First-principles data

According to MACE-MPA-0 (machine-learned potential), Sr$_{3}$CaPtO$_{6}$ (space group R$\bar{3}$c) has a G$_{Hill}$ of 51.04 GPa, an aggregate Young's modulus Y (VRH) of 130.7 GPa, a C$_{11}$ of 154.2 GPa, a C$_{12}$ of 67.06 GPa, a C$_{13}$ of 58.93 GPa and a C$_{33}$ of 220.9 GPa.